First-principles data

Task: estimate the r2SCAN result for Zr2CoIr (space group Amm2, No. 38).
Answer: principal component of the electric field gradient at the iridium site -23.7 ×10²¹ V/m² and EFG asymmetry parameter η at the Ir site 0.45